Calculations on half-Heusler LiZnAs [F-43m] with r2SCAN yield a shear modulus of 47 GPa and a Young's modulus of 112 GPa.

Calculations on LiHC2O2 [P-1] with r2SCAN+rVV10 yield a shear modulus of 20 GPa and a Young's modulus of 53 GPa.

Calculations on hexagonal NY [#194] with r2SCAN+rVV10 yield a shear modulus of 55 GPa and a Young's modulus of 145 GPa.

With r2SCAN, we obtain for hexagonal Pd4SiSr [#191] a shear modulus of 43 GPa and a Young's modulus of 115 GPa.

With r2SCAN+U, we obtain for rhombohedral La7Mo7O30 [#148] a shear modulus of 55 GPa and a Young's modulus of 143 GPa.

Calculations on tetragonal Al8Fe4Lu [#139] with r2SCAN yield a shear modulus of 91 GPa and a Young's modulus of 218 GPa.

With r2SCAN+rVV10, we obtain for cubic As7BiGa8 [#216] a shear modulus of 43 GPa and a Young's modulus of 108 GPa.

With r2SCAN, we obtain for MnP-type NiSi [#62] a shear modulus of 93 GPa and a Young's modulus of 239 GPa. As measured, NiSi (Pnma) has a Young's modulus of 132 GPa (average in polycrystalline thin film).